IrRh2NiAl4 (R-3m), (10-10) surface, 4.8 Å film | hybrid DFT (HSE06) | theoretical electronic band gap 0.00 eV
PbSn$_2$S$_2$Se (Cmc2$_1$) | DFT-PBEsol | ΔH$_f$ -0.47 eV atom⁻¹
Zr$_2$PtSi$_2$Ge, film, in (100) orientation,, about 8 Å thick (on the ordered crystal's own axes), with Sn for the outermost Ge | DFT (r2SCAN) | electron work function 4.20 eV
Zr$_3$N$_2$ (R$\bar{3}$c), neutral N vacancy (V$_{N}$), 30-atom cell | LAK | density of states within about 0.4 eV of the Fermi energy 0.521 states/eV per atom
SrOs$_2$O$_6$ (10$\bar{1}$1) surface (P$\bar{3}$1m), 6.8 Å film | HISS+SOC | theoretical electronic band gap 0.99 eV
Ti$_2$VC$_3$ (I4/mmm) | hybrid DFT (HSE06) (remark: doubtful: it includes the strain energy of another functional's geometry) | ΔH$_f$ -0.86 eV atom⁻¹
TiNb3C3 (R3m), neutral C vacancy (site 2 of 3), 28-atom cell, from the pure elements | r2SCAN+SOC | ΔE$_f$ 1.79 eV
SnI2 (C2/m), Se substituting for I (site 2 of 3), 1 in 18 | optPBE-vdW | theoretical width of the largest electronic gap close to E$_F$ 1.441 eV | theoretical energy gap between occupied and unoccupied states 0.000 eV [measured: undoped SnI2 (C2/m): band gap 2.4 eV]
In$_2$GaTeSe$_2$, neutral Ga vacancy (V$_{Ga}$) (next to 1 In, 2 Se and 1 Te) in a sheet, 36-atom cell | hybrid DFT (HSE06) (remark: doubtful) | conduction band minimum below the vacuum level 5.68 eV
MgGeO$_3$ ilmenite, substitutional Mn on the Mg site (Mn$_{Mg}$), 1 in 8 | DFT (r2SCAN) | total spin magnetic moment of the cell 5 μB | highest spin moment of any atom 4.275 μB
Zn$_5$S$_2$SeTe$_2$ (010) surface (Cm), 4.0 Å film | hybrid DFT (HSE06) | theoretical smallest direct gap 3.562 eV
La$_2$Pd$_3$AuP$_4$ (C222), substitutional Te on the P site (Te$_{P}$) (site 2 of 3), 1 in 12 | DFT-PBEsol | substitution energy E$_{sub}$ 1.41 eV
BiGaSnTe (R3m), two-dimensional structure, 1 layer | DFT (r2SCAN) | theoretical electronic band gap 0.45 eV
Mg2InBi (Pmmn), Cd substituting for In, 1 in 8 | DFT (r2SCAN) (remark: doubtful: the cells may differ in a second way, such as a distortion that only some of them made, so their differences needn't come from the stated change) | length of lattice vector a 5.334 Å | lattice constant b 7.125 Å | length of lattice vector c 5.279 Å | average distance from the impurity site to the 12 nearest atoms 3.290 Å
In2AlAsSb2 (I-4m2), (100) surface, 8.8 Å film | DFT (r2SCAN) | ionization energy 4.92 eV
Sc3Rh2In3 (P-62m) | HISS | theoretical electronic band gap 0.00 eV
Co3Ni8 (C2/m), (100) surface, 7.5 Å film | hybrid DFT (HSE06) | theoretical electronic band gap 0.00 eV
ScHfPd$_6$ (P4/mmm) | mBEEF | atomic volume 15.5 Å^3/atom
Pd$_3$Ni (C2/m), substitutional Co on the Ni site (Co$_{Ni}$), 1 in 8 | DFT-PBEsol | length of lattice vector a 5.359 Å | lattice constant b 5.357 Å | length of lattice vector c 8.073 Å | average distance from the impurity site to the 12 nearest atoms 2.678 Å | change in cell volume per atom 0.061 %
In$_5$As$_2$Sb$_3$ (C2/m) | MACE-MPA-0 (machine-learned potential) | atomic volume 26.6 Å^3/atom
NiAu$_2$ (110) surface (I4/mmm), 10.0 Å film | DFT (r2SCAN) | density of states within about 0.2 eV of the Fermi energy 1.157 states/eV per atom
Zr$_2$Ta$_3$C$_5$ (I4/mmm) | DFT (r2SCAN) | density of states within about 0.4 eV of the Fermi energy 0.267 states/eV per atom
RbBr$_2$Cl (P$\bar{1}$), substitutional I on the Br site (I$_{Br}$) (4-fold site), 1 in 12 | DFT-PBEsol | theoretical width of the largest electronic gap close to E$_F$ 2.095 eV | theoretical energy gap between occupied and unoccupied states 2.095 eV
CsIBrF (I4/mmm) | DFT (LDA) (remark: doubtful) | directionally averaged hole effective mass (harmonic mean) 1.525 m₀